When the 24 In atoms in InGaZnO4 in a low-density amorphous state at 5.24 g/cm³ (defect-free, quenched sample 5) is calculated with r²SCAN (remark: not checked against measurements; a learned potential made the glass), the standard deviation over atoms of the initial-state In 1s shift is 0.29 eV, the lowest initial-state In 1s binding-energy shift (relative to their mean) is -0.66 eV and the highest initial-state In 1s binding-energy shift (relative to their mean) is 0.53 eV.